DFT results

formula & space group & functional & net magnetization [μ_B/atom] \\
\hline
Y$_{2}$Ni$_{3}$RuAs$_{4}$ & P-4m2 & r2SCAN & 0.06 \\